Simulation summary

compound & symmetry & system & method & remark & result \\
\hline
NaTaSO$_{2}$ & No. 123 & -2% biaxial strain in the (110) plane & r2SCAN meta-GGA & doubtful & harmonic mean of the directional hole effective masses 1.284 m0 \\
A-type yttrium oxide & - & at 2.5 GPa & PBE+SOC & - & harmonic mean of the directional hole effective masses 0.900 m0 \\
PbMnCl2I2 & - & sheet, +2.4% biaxial strain in its plane & GGA-PBEsol & - & harmonic mean of the directional hole effective masses 2.009 m0; largest local spin magnetic moment μ$_{spin}$ 4.418 μB; total energy per atom referenced to zero strain 5.297 meV atom⁻¹; avg. in-plane σ$_{2D}$ (tension > 0) 0.752 N/m \\
YGa2AlP4 & Pm & - & GGA-PBE & - & harmonic mean of the directional hole effective masses 0.984 m0 \\